First-principles data

B19 WIr (Pmma), -1.5% biaxial strain in the (100) plane / HSE06 hybrid DFT / lowest zone-center optical phonon frequency (negative if imaginary) 75.56 cm⁻¹